Task: estimate the HSE06 on r2SCAN geometries result for a Ga atom (bonded to 5 O; 3.54 Å from the defect) at interstitial H (charge +1; as a hydroxyl; nearest metals Ga at 2.3 Å, Ga at 2.5 Å, In at 3.2 Å, Ga at 3.4 Å and In at 3.5 Å) in a-InGaZnO4 (cooling rate 270 K/ps) (remark: such values missed their lab check; a learned potential made the glass; includes a lasting rearrangement of the glass).
Answer: C_Q(⁷¹Ga) 19.3 MHz